Calculated properties

## gas-phase Sn(SH)2⁺ production via e⁻ + Sn(SH)3 → Sn(SH)2⁺ + SH + 2e⁻
PBE0-D3(BJ)//ωB97X-D3(BJ) results
remark: not checked against measurements
thermochemical reaction threshold ΔE(0 K): 10.06 eV

## gas-phase DEA pathway of ZrCl4(OH2) with ZrCl4⁻ as the ionic fragment and H2O as the neutral fragment
PBE0-D3(BJ)//ωB97X-D3(BJ) results
remark: not checked against measurements
thermochemical reaction threshold ΔE(0 K): -1.00 eV

## dipolar dissociation (DD) channel e⁻ + WFCl3 → F⁻ + [WCl3]⁺ + e⁻ (gas phase)
r²SCAN-D4//ωB97X-D3(BJ) results
remark: not checked against measurements; a ground state's spin is unsure
thermochemical reaction threshold ΔE(0 K): 10.03 eV

## gas-phase dissociative ionization e⁻ + SH(OMe) → SH⁺ + OCH3 + 2 e⁻
B2GP-PLYP-D3(BJ)//ωB97X-D3(BJ) results
remark: not checked against measurements
thermochemical reaction threshold ΔE(0 K): 12.75 eV

## gas-phase dissociative ionization e⁻ + SiMe2(CF3) → SiMe2 + CF3⁺ + 2 e⁻
PBE0-D3(BJ)//ωB97X-D3(BJ) results
remark: not checked against measurements
thermochemical reaction threshold ΔE(0 K): 11.83 eV

## gas-phase CF2Cl⁺ production via e⁻ + C2F5Cl → CF2Cl⁺ + CF3 + 2e⁻, parent molecule: chloropentafluoroethane
r²SCAN-D4//ωB97X-D3(BJ) results
thermochemical reaction threshold ΔE(0 K): 12.15 eV

## gas-phase dissociative electron attachment e⁻ + Ti(MeCp)I3 → TiI3 + MeCp⁻
PBE0-D3(BJ)//ωB97X-D3(BJ) results
remark: not checked against measurements
thermochemical reaction threshold ΔE(0 K): 1.77 eV

## gas-phase ion-pair formation e⁻ + GaMe(dmae) → Ga(dmae)⁺ + CH3⁻ + e⁻, dmae: 2-dimethylaminoethoxo
PBE0-D3(BJ)//ωB97X-D3(BJ) results
remark: not checked against measurements
thermochemical reaction threshold ΔE(0 K): 8.61 eV

## gas-phase dissociative ionization e⁻ + Te(OH)(OMe) → Te(OH)⁺ + OCH3 + 2 e⁻
CCSD(T)//ωB97X-D3(BJ) results
remark: not checked against measurements
thermochemical reaction threshold ΔE(0 K): 11.02 eV

## gas-phase dissociative electron attachment e⁻ + SeHMe → SeMe⁻ + H
B2GP-PLYP-D3(BJ)//ωB97X-D3(BJ) results
remark: not checked against measurements
thermochemical reaction threshold ΔE(0 K): 1.42 eV

## formation of the Ir(PF3)3⁺/PF3⁻ ion pair in electron collisions with free Ir(PF3)4 molecules
PBE0-D3(BJ)//ωB97X-D3(BJ) results
remark: not checked against measurements
thermochemical reaction threshold ΔE(0 K): 9.56 eV

## gas-phase dissociative electron attachment e⁻ + SnEtCl3 → SnEtCl2⁻ + Cl
PBE0-D3(BJ)//ωB97X-D3(BJ) results
remark: not checked against measurements
thermochemical reaction threshold ΔE(0 K): 0.74 eV

## the gas-phase dissociative ionization e⁻ + FeI(CO)2 → FeI(CO) + CO⁺ + 2 e⁻
ωB97M-V//ωB97X-D3(BJ) results
remark: not checked against measurements
thermochemical reaction threshold ΔE(0 K): 14.97 eV

## appearance of Br⁺ from gaseous IrClBr under electron impact (co-products: IrCl + 2 e⁻)
ωB97M-V//ωB97X-D3(BJ) results
remark: not checked against measurements; includes a large, rough spin-orbit shift
thermochemical reaction threshold ΔE(0 K): 15.02 eV

## electron-attachment-induced fragmentation of vapor-phase POF3 into PF3⁻ and neutral O
r²SCAN-D4//ωB97X-D3(BJ) results
remark: not checked against measurements
thermochemical reaction threshold ΔE(0 K): 5.85 eV

## the gas-phase dissociative ionization e⁻ + IrCp(NCMe) → Ir(NCMe) + Cp⁺ + 2 e⁻, NCMe: acetonitrile
r²SCAN-D4//ωB97X-D3(BJ) results
remark: not checked against measurements
thermochemical reaction threshold ΔE(0 K): 11.71 eV